{"formula": "H₅KRb₄", "sg": "R-3m, rhombohedral", "xc": "DFT-HSE06", "calculated band gap Eg [eV]": 4.0}
{"formula": "NbTaB2", "sg": "Pmc21", "xc": "HISS", "calculated band gap Eg [eV]": 0.0}
{"formula": "BiNa₂Te₄Y", "sg": "P2/m, monoclinic", "xc": "DFT-HSE06", "calculated band gap Eg [eV]": 1.9}
{"formula": "Cd₄Mo", "sg": "Im-3m, cubic", "case": "at the lattice parameters of MoIn₄", "xc": "WC", "calculated band gap Eg [eV]": 0.0}